First-principles data

DFT (PBEsol) predicts that rock-salt BaSe (Fm-3m) has a Poisson's ratio (Hill average) of 0.262, a longitudinal speed of sound in a polycrystal of 3.718 km/s, a transverse speed of sound in a polycrystal of 2.111 km/s and an elastic Debye temperature of 213.4 K.
DFT (PBE) gives cubic AlInO3 (Pm-3m) a Poisson's ratio (Hill average) of 0.302, a longitudinal speed of sound in a polycrystal of 6.849 km/s, a transverse speed of sound in a polycrystal of 3.645 km/s and an elastic Debye temperature of 557.8 K.
WC predicts that CaF2 (Fm-3m) has a Poisson's ratio (Hill average) of 0.290, a longitudinal speed of sound in a polycrystal of 6.609 km/s, a transverse speed of sound in a polycrystal of 3.596 km/s and an elastic Debye temperature of 504.8 K. When it is measured, the Poisson's ratio is 0.29 (cubic, polycrystal, 293 K), the longitudinal speed of sound is 6800 m/s, the transverse speed of sound is 3.66 km/s (fluorite, polycrystal) and the Debye temperature is 470 K (fluorite).
DFT (PBE) predicts that cubic ordered Sn0.5Si0.5O2 (F-43m) has a Poisson's ratio (Hill average) of 0.391, a longitudinal speed of sound in a polycrystal of 7.027 km/s, a transverse speed of sound in a polycrystal of 2.973 km/s and an elastic Debye temperature of 352.6 K.
DFT-LDA gives α-Sn (Fd-3m) a Poisson's ratio (Hill average) of 0.276, a Vickers hardness (empirical estimate) of 3.647 GPa, a longitudinal speed of sound in a polycrystal of 3.687 km/s, a transverse speed of sound in a polycrystal of 2.052 km/s and an elastic Debye temperature of 209.3 K. Measurements on it find a Debye temperature of 210 K (gray, calorimetric, low-temperature limit). Measurements on Sn (I41/amd) find a transverse speed of sound of 1.67 km/s (293 K, isotropic solid). Measurements on Sn (body-centred tetragonal, I41/amd) find a Knoop hardness of 7 kgf/mm², or 0.069 GPa. Measurements on Sn (white, I41/amd) find a longitudinal speed of sound of 3.3 km/s (298 K). Measurements on Sn (β (white), I41/amd) find a Poisson's ratio of 0.332.
DFT (PBEsol) gives YAl2 (Fd-3m) a Poisson's ratio (Hill average) of 0.199, a longitudinal speed of sound in a polycrystal of 6.513 km/s, a transverse speed of sound in a polycrystal of 3.994 km/s and an elastic Debye temperature of 484.9 K. As measured, it has a Debye temperature of 473 K (MgCu2 type, calorimetric, specific heat).
GFN1-xTB (tight binding) predicts that zinc-blende CuCl (F-43m) has a Poisson's ratio (Hill average) of 0.401, a longitudinal speed of sound in a polycrystal of 4.410 km/s, a transverse speed of sound in a polycrystal of 1.790 km/s and an elastic Debye temperature of 219.1 K. Experimentally, it has a Poisson's ratio of 0.396 (zincblende, Hill average from single-crystal stiffnesses, ultrasonic pulse), a longitudinal speed of sound of 3.512 km/s (zincblende, Hill average from single-crystal stiffnesses, ultrasonic pulse), a transverse speed of sound of 1.456 km/s (zincblende, Hill average from single-crystal stiffnesses, ultrasonic pulse) and a Debye temperature of 240 K (sphalerite, 300 K).
r2SCAN meta-GGA gives cubic perovskite BaMoO3 a Poisson's ratio (Hill average) of 0.279, a longitudinal speed of sound in a polycrystal of 6.809 km/s, a transverse speed of sound in a polycrystal of 3.770 km/s and an elastic Debye temperature of 529.3 K.